DFT results

* orthorhombic ZrWN (Imma, #74): DFT (r2SCAN) electrical resistivity at 300 K 28.6 μΩ-cm
* V6CoPd (Pm-3): DFT (PBEsol) (remark: doubtful) electrical resistivity at 300 K 116.6 μΩ-cm
* tetragonal ZrZnGe<sub>2</sub> (P4/nmm, #129): DFT (r2SCAN) electrical resistivity at 300 K 26.0 μΩ-cm
* orthorhombic Sr<sub>2</sub>PtAl (Amm2, #38): DFT (PBEsol) electrical resistivity at 300 K 28.2 μΩ-cm